| Crystal | Symmetry | Functional | Result |
|---|---|---|---|
| Pt2CoNi4Al7 | Pm | r2SCAN | mean distance from Ni to its 8 nearest neighbours 2.504 Å; mean distance from Co to its 8 nearest neighbours 2.485 Å |
| monoclinic Pd3NiTi2Si2Ge2 | C2 | r2SCAN | mean distance from Ni to its 8 nearest neighbours 2.527 Å; mean distance from Pd to its 8 nearest neighbours 2.582 Å |